First-principles data

- KSiBO4 [I-4]: r2SCAN crystal density 2.74 g/cm^3, E_hull (compound itself excluded from the hull) 40 meV atom⁻¹, energy of cohesion 6.00 eV/atom
- KLi2TaTe4 [I-42m]: HSE06 calculated band gap 1.53 eV
- Tm₂AlSi₂ [Immm, orthorhombic]: r2SCAN (remark: 4f moments left out) net magnetic moment μ 0.00 μB per atom
- anion-first AlIn₃P₄-on-Ga₄As₃Sb heterostructure containing Zn–Se pairs at a strain of −0.5%: PBEsol absolute barrier strain 0.552 %
- Sb in GaN: HSE06 multiphonon capture (equal parabolas, linear coupling) plus radiative capture common logarithm of the hole capture coefficient Ch -12.2 cm³/s
- α-RhBi₂: r2SCAN formation energy -0.22 eV/atom
- CsCl-type LuIr, (111) slab: r2SCAN γ_surf 2.03 J/m²
- PbMgGe₂Cl₁₄ [P3̄, trigonal]: HSE06 calculated direct band gap 2.85 eV
- GeMe3(NEt2), 100 °C: B3LYP-D3(BJ) saddle energies with OrbMol vibrations in transition-state theory and a hole-coating simulation log₁₀ of the saturation dose for coating the hole, in Pa·s 4.15
- MOS stack (gate TaC, dielectric 2.5 nm HfO₂, IL 0.5 nm SiO₂) with 1 Mo and 3 Ru at the contact plane and 3 N at the O plane: VASP (PBE) gate voltage at threshold 0.540 V, log10 of the gate leakage current density -7.33 A/cm², effective WF 4.74 eV
- Pd(111) at +1.5% strain, 180 °C: VASP (RPBE) d-band center εd -1.49 eV, min. ΔEex with the 2nd layer 0.00 eV, CO adsorption energy E_ads -1.71 eV, CO* coverage 0.47 ML
- RbSrCl3 [Pnma]: r²SCAN+rVV10 formation energy -2.68 eV/atom